Simulation summary

We ran DFT-r2SCAN on a (010)-oriented MgCoGa2 surface [#62] (nonmagnetic calculation) and found that its specific surface energy is 1.32 J m-2.
When a (20-21)-oriented Al2TaS6 surface [#162] is calculated with r2SCAN+D4, the specific surface energy is 0.31 J m-2.
We ran DFT-r2SCAN on a (101)-oriented LiPr2SbO6 surface [#14] and found that its specific surface energy is 1.15 J m-2.
When the (01-1) surface of Ti7F27 [P1] is calculated with r2SCAN+U+rVV10 (remark: may be polar), the specific surface energy is 0.22 J m-2.
We ran DFT-r2SCAN on the (101) surface of MoZn4In8Sn3P16 [P-4m2] (remark: may be polar) and found that its specific surface energy is 0.84 J m-2.
When a (110)-oriented KLiBaCaH6 surface [#216] is calculated with DFT-r2SCAN, the specific surface energy is 0.39 J m-2.
We ran DFT-r2SCAN on a (100)-oriented Mn4ZnC2 surface [#62] and found that its specific surface energy is 1.65 J m-2.
When a (110)-oriented Ba3NTe surface [#63] is calculated with DFT-r2SCAN, the specific surface energy is 0.32 J m-2.